r²SCAN gives Li in the symmetric tilt Σ3(111)/[1-10] GB of fcc Cu (one solute atom per 0.66 nm²) (remark: only its sign was checked against measurements) a Rice-Wang ΔW<sub>sep</sub> per solute, most favorable free-surface site on either side of the fracture (< 0 embrittling) of -0.79 eV and a Δ(2γ_int), solute at its most stable site on either fracture surface of -0.19 J m-2.